First-principles data

L12 NbAl₃
functional: OFR2
density of states within about 0.4 eV of the Fermi level: 0.514 states/eV per atom

hexagonal Y₂AuCuSi₂ [P6̄m2, hexagonal], platinum atom occupying a copper lattice site, substituted fraction x = 1/4
functional: DFT (PBEsol)
density of states within about 0.4 eV of the Fermi level: 0.448 states/eV per atom

Mg2PtPd3 [Cmmm]
functional: DFT (PBEsol)
density of states within about 0.4 eV of the Fermi level: 0.511 states/eV per atom

monoclinic NbPt₇ [C2/m, monoclinic], neutral niobium-on-platinum antisite defect (next to 12 Pt), periodic cell with 32 atoms
functional: HSE06 hybrid DFT
density of states within about 0.4 eV of the Fermi level: 0.486 states/eV per atom

tetragonal Sc₂IrPd₃Si₄ [P4̄m2, tetragonal], neutral iridium vacancy, periodic cell with 40 atoms
functional: HSE06 hybrid DFT
density of states within about 0.4 eV of the Fermi level: 0.345 states/eV per atom

Y3PBi2 [P-3m1]
functional: DFT (PBEsol)
density of states within about 0.4 eV of the Fermi level: 0.245 states/eV per atom

SrPdAg4 [P-6m2], Pt substituting for Pd, 1 in 6
functional: HSE06 hybrid DFT
density of states within about 0.4 eV of the Fermi level: 0.249 states/eV per atom

orthorhombic CaAuIn₂ [Cmcm, orthorhombic], strontium atom occupying a calcium lattice site, substituted fraction x = 1/8
functional: r²SCAN+SOC
density of states within about 0.4 eV of the Fermi level: 0.312 states/eV per atom

tetragonal BaLaRu₂Ge₂ [P4mm, tetragonal], silver atom occupying a ruthenium lattice site, substituted fraction x = 1/8
functional: r²SCAN+rVV10
density of states within about 0.4 eV of the Fermi level: 0.645 states/eV per atom

tetragonal Ba₃Mg₂Zn [P4/mmm, tetragonal]
functional: HSE06 hybrid DFT
density of states within about 0.4 eV of the Fermi level: 0.788 states/eV per atom

rhombohedral Au₆Si [R3̄, rhombohedral]
functional: HSEsol
density of states within about 0.4 eV of the Fermi level: 0.238 states/eV per atom

orthorhombic Cu₂GeSe₃ [Imm2, orthorhombic], platinum atom occupying a germanium lattice site, substituted fraction x = 1/5
functional: BEEF-vdW
density of states within about 0.4 eV of the Fermi level: 0.298 states/eV per atom